First-principles data

When Hf₄InSc (space group Cmmm, No. 65) is calculated with r2SCAN, the μ_0M_s is 0.040 T and the spin polarization at the Fermi level is 24 %.
When CoNp₃O₁₂Rb₂ (space group R3̄m, No. 166) is calculated with r2SCAN, the μ_0M_s is 0.079 T.
We ran r2SCAN on Co₂UZn₂₀ (space group Fd3̄m, No. 227) and found that its μ_0M_s is 0.071 T and its spin polarization at the Fermi level is 17 %.
When CoIrTi₂ (space group Fm3̄m, No. 225) is calculated with r2SCAN, the μ_0M_s is 0.35 T and the spin polarization at the Fermi level is 66 %.
When CeHS (space group P6₃/mmc, No. 194) is calculated with r2SCAN, the μ_0M_s is 0.22 T.
We ran r2SCAN on Ag₃Pd₇ (space group C2/m, No. 12) and found that its μ_0M_s is 0.065 T and its spin polarization at the Fermi level is -13 %.
When In₄LaY₃ (space group Pmma, No. 51) is calculated with r2SCAN, the μ_0M_s is 0.015 T and the spin polarization at the Fermi level is -7 %.
We ran r2SCAN+U on MoNaO₈PuW (space group I4̄, No. 82) and found that its μ_0M_s is 0.36 T.
When AgO₈Pd₄ (space group R3̄m, No. 166) is calculated with r2SCAN, the μ_0M_s is 0.064 T and the spin polarization at the Fermi level is 86 %.
When HfZrCo4 (space group F-43m) is calculated with r2SCAN, the μ_0M_s is 0.57 T and the spin polarization at the Fermi level is 21 %.
When ScCoGe (space group P-62m) is calculated with r2SCAN, the μ_0M_s is 0.094 T and the spin polarization at the Fermi level is 1 %.
When KLaFeAmO6 (space group F-43m) is calculated with r2SCAN+U, the μ_0M_s is 0.78 T.
When La₈Ni₂Rh (space group C2/m, No. 12) is calculated with r2SCAN, the μ_0M_s is 0.040 T and the spin polarization at the Fermi level is 9 %.
We ran r2SCAN+U on Rb3NpBr6 (space group P21/c) and found that its μ_0M_s is 0.11 T.
When F₉Li₂Rb₃Zn (space group P3̄m1, No. 164) is calculated with r2SCAN, the μ_0M_s is 0.11 T and the spin polarization at the Fermi level is -100 %.
When Ba₅Mg₃ (space group P4/mmm, No. 123) is calculated with r2SCAN, the μ_0M_s is 0.009 T and the spin polarization at the Fermi level is 4 %.